Simulation summary

formula & space group & case & functional & remark & ΔE relative to the P3m1 ordered structure (22% unlike pairs) [meV/atom] \\
\hline
W2SSe2Te & P3m1 & P3m1 order with 9% unlike pairs & HSEsol & doubtful: it includes the strain energy of another functional's geometry & -3.940 \\